Computed values

Zr3Rh2PdZnAl2 (space group Amm2, orthorhombic) | r²SCAN | occupation n_4d per Zr atom 3.0 | centre of gravity of the occupied Zr 4d states with respect to the Fermi energy -2.35 eV | occupation n_4d per Rh atom 8.3 | centre of gravity of the occupied Rh 4d states with respect to the Fermi energy -3.01 eV | occupation n_4d per Pd atom 9.3 | centre of gravity of the occupied Pd 4d states with respect to the Fermi energy -3.98 eV
Pd3Pt3Ge2 (space group Pmmm, orthorhombic) | r²SCAN | occupation n_4p per Ge atom 2.5 | centre of gravity of the occupied Ge 4p states with respect to the Fermi energy -5.19 eV
NdScSb (space group I4/mmm, tetragonal) | r2SCAN+rVV10 | occupation n_5d per Nd atom 2.4 | centre of gravity of the occupied Nd 5d states with respect to the Fermi energy -1.74 eV | occupation n_3d per Sc atom 1.8 | centre of gravity of the occupied Sc 3d states with respect to the Fermi energy -1.40 eV | occupation n_5s per Sb atom 1.5 | centre of gravity of the occupied Sb 5s states with respect to the Fermi energy -9.83 eV
Cu2HfIn (space group Fm-3m, cubic) | r²SCAN | occupation n_3d per Cu atom 9.7 | centre of gravity of the occupied Cu 3d states with respect to the Fermi energy -3.93 eV | occupation n_5d per Hf atom 3.4 | centre of gravity of the occupied Hf 5d states with respect to the Fermi energy -2.93 eV | occupation n_5s per In atom 1.1 | centre of gravity of the occupied In 5s states with respect to the Fermi energy -7.24 eV
Pb4MgTiNb2O12 (space group Pmm2) | r²SCAN | occupation n_4d per Nb atom 2.5 | centre of gravity of the occupied Nb 4d states with respect to the top of the valence band -4.04 eV | occupation n_2p per O atom 4.9 | centre of gravity of the occupied O 2p states with respect to the top of the valence band -2.55 eV
La2YTe4 (space group I-42d, tetragonal) | r2SCAN+rVV10 | occupation n_5d per La atom 2.1 | occupation n_4f per La atom 0.2 | centre of gravity of the occupied La 4f states with respect to the Fermi energy -2.50 eV | occupation n_4d per Y atom 1.9 | occupation n_5s per Te atom 1.7 | centre of gravity of the occupied Te 5s states with respect to the Fermi energy -12.33 eV
CaIr2GaAs (space group P4/nmm, tetragonal) | r²SCAN | occupation n_4s per As atom 1.6 | centre of gravity of the occupied As 4s states with respect to the Fermi energy -12.86 eV | occupation n_4p per As atom 3.6 | centre of gravity of the occupied As 4p states with respect to the Fermi energy -5.45 eV
Cs2VW3O12 (space group R-3m, rhombohedral) | r2SCAN+U | occupation n_2p per O atom 4.9 | centre of gravity of the occupied O 2p states with respect to the top of the valence band -4.09 eV
Sr3Ni2Zn4 (space group C2/m, monoclinic) | r²SCAN | occupation n_3d per Ni atom 9.2 | centre of gravity of the occupied Ni 3d states with respect to the Fermi energy -1.40 eV | occupation n_3d per Zn atom 10 | centre of gravity of the occupied Zn 3d states with respect to the Fermi energy -7.33 eV
RbOsTeO6 (space group P312, trigonal) | r²SCAN | occupation n_4p per Rb atom 6.0 | centre of gravity of the occupied Rb 4p states with respect to the top of the valence band -9.19 eV | occupation n_5d per Os atom 5.2 | centre of gravity of the occupied Os 5d states with respect to the top of the valence band -4.28 eV | occupation n_5s per Te atom 0.8 | centre of gravity of the occupied Te 5s states with respect to the top of the valence band -10.34 eV
Ca5In4Ga (space group P4/mmm, tetragonal) | r²SCAN | occupation n_5s per In atom 1.6 | centre of gravity of the occupied In 5s states with respect to the Fermi energy -5.30 eV | occupation n_5p per In atom 2.7 | centre of gravity of the occupied In 5p states with respect to the Fermi energy -1.59 eV | occupation n_4s per Ga atom 1.6 | centre of gravity of the occupied Ga 4s states with respect to the Fermi energy -5.83 eV
RbLiUS3 (space group Cmcm) | r2SCAN+rVV10 | occupation n_4p per Rb atom 6.0 | centre of gravity of the occupied Rb 4p states with respect to the top of the valence band -11.01 eV | occupation n_6d per U atom 2.4 | occupation n_5f per U atom 2.9 | centre of gravity of the occupied U 5f states with respect to the top of the valence band -0.78 eV | occupation n_3p per S atom 4.7
lanthanum orthoferrite (space group Imma, orthorhombic) | r2SCAN+U | occupation n_5d per La atom 1.2 | centre of gravity of the occupied La 5d states with respect to the top of the valence band -3.04 eV | occupation n_4f per La atom 0.2 | centre of gravity of the occupied La 4f states with respect to the top of the valence band -2.19 eV | occupation n_3d per Fe atom 5.7 | centre of gravity of the occupied Fe 3d states with respect to the top of the valence band -5.51 eV
Li2Mg2RuPdSn2 (space group P-4m2) | r²SCAN | occupation n_4d per Ru atom 7.9 | centre of gravity of the occupied Ru 4d states with respect to the Fermi energy -1.80 eV | occupation n_4d per Pd atom 9.5 | centre of gravity of the occupied Pd 4d states with respect to the Fermi energy -3.45 eV | occupation n_5s per Sn atom 1.4 | centre of gravity of the occupied Sn 5s states with respect to the Fermi energy -8.08 eV
TmBi2O4Cl (space group P4/mmm, tetragonal) | r²SCAN | occupation n_2p per O atom 5.0 | centre of gravity of the occupied O 2p states with respect to the top of the valence band -2.38 eV | occupation n_3p per Cl atom 5.6 | centre of gravity of the occupied Cl 3p states with respect to the top of the valence band -2.08 eV
NiCu3Zn2 (space group C2/m) | r²SCAN | occupation n_3d per Ni atom 9.1 | centre of gravity of the occupied Ni 3d states with respect to the Fermi energy -1.71 eV | occupation n_3d per Cu atom 9.8 | centre of gravity of the occupied Cu 3d states with respect to the Fermi energy -3.19 eV | occupation n_3d per Zn atom 10 | centre of gravity of the occupied Zn 3d states with respect to the Fermi energy -7.76 eV